{"formula": "Ag atom inserted into amorphous Al₂O₃", "case": "total charge +1, sample mean over the set of cells", "xc": "RPA on r2SCAN's orbitals", "remark": "not checked against measurements; a learned potential made the glass; a lower path may be missing; the glass settles at the lowest site, which raises the barrier; from 1 of 4 cells", "shift relative to r2SCAN in the migration barrier over 10 Å from the lowest site [eV]": 0.10}